Computed values

Q: What does DFT-PBEsol give for PbGeSi6 [R3m, No. 160]?
A: The bulk modulus is 77 GPa.

Task: estimate the DFT-PBEsol result for CaInSeS [R3m, No. 160].
Answer: bulk modulus 53 GPa

Q: What does PET-MAD-S 1.6 (machine-learned potential) give for B4AsP3 [P63mc, No. 186]?
A: The bulk modulus is 161 GPa.

Q: What does PET-OMat-S (machine-learned potential) give for ZrHf2B6 [P6/mmm]?
A: The bulk modulus is 236 GPa.

Q: What does DFT-HSE06 give for TaNbRh2Pt2Zn2 [C222, No. 21]?
A: The bulk modulus is 237 GPa.

Task: estimate the DFT-r2SCAN result for Nb2Si [I4/mcm].
Answer: bulk modulus 201 GPa

Q: What does GAM give for ScCuTe2 [P-421m]?
A: The bulk modulus is 36 GPa.

Task: estimate the GFN1-xTB (tight binding) result for ordered Ga0.8Al0.2As [I-4, No. 82].
Answer: bulk modulus 51 GPa

Task: estimate the PET-MAD-S 1.6 (machine-learned potential) result for CsHF [C2/m, No. 12].
Answer: bulk modulus 14 GPa

Q: What does rVV10 give for In2Ga2S3Se [P3m1]?
A: The bulk modulus is 32 GPa.

Q: What does PET-OMat-S (machine-learned potential) give for Be2Zn3Se3TeS [Cm]?
A: The bulk modulus is 61 GPa.

Task: estimate the DFT-HSE06 result for Ti4BN3 [Pm-3m, No. 221].
Answer: bulk modulus 281 GPa

Q: What does DFT (LDA) give for InScO2 [R-3m]?
A: The bulk modulus is 131 GPa.

Q: What does PET-OMat-S (machine-learned potential) give for Ba2ZrS2Se2 [I4/mmm, No. 139]?
A: The bulk modulus is 51 GPa.

Q: What does PET-MAD-S 1.6 (machine-learned potential) give for LiSbF6 [Fm-3m]?
A: The bulk modulus is 35 GPa.

Q: What does N12 give for Li2BaSrSb2 [P-3m1]?
A: The bulk modulus is 32 GPa.

Task: estimate the SevenNet-l3i5 (machine-learned potential) result for FeIn2 [Fmmm] (remark: not the ground state).
Answer: bulk modulus 67 GPa

Task: estimate the DFT-PBEsol result for SrIrCoB2 [I-4m2, No. 119].
Answer: bulk modulus 105 GPa

Q: What does DFT-PBEsol give for Cs3SO4F [P-43m]?
A: The bulk modulus is 27 GPa.

Q: What does HISS give for Al4P3N [Pm-3m, No. 221]?
A: The bulk modulus is 141 GPa.

Task: estimate the DFT-PBEsol result for Ta4ZrNbC2N4 [Cm].
Answer: bulk modulus 285 GPa

Q: What does SevenNet-l3i5 (machine-learned potential) give for MgNbCuNi [F-43m, No. 216]?
A: The bulk modulus is 131 GPa.

Q: What does DFT-PBEsol give for CaPtLi2 [P4/mmm]?
A: The bulk modulus is 41 GPa.

Q: What does DFT-PBEsol give for BaAgP [P-6m2, No. 187]?
A: The bulk modulus is 59 GPa.